compound, space group, theory, cell volume per atom [A^3/atom]
MgAlPO, Pna21, r2SCAN+rVV10, 15.7